Calculated properties

| Formula | Case | Functional | Remark | ΔE_FS vs. DB⁰ + HCl(g) [eV] |
|---|---|---|---|---|
| a Ga dangling bond (backed by three N) near the interface of SiO2 on the polar faces of GaN | 0.7 Å into the GaN from interface 1, the Ga face, (0001), of GaN against SiO2, total charge 0, reaction: Ga• + HCl → Ga-Cl + H | LC-ωPBE | one path at one site in one model; the released atom ends up bonded, not free; an end point may not be fully relaxed; not checked against measurements | 1.21 |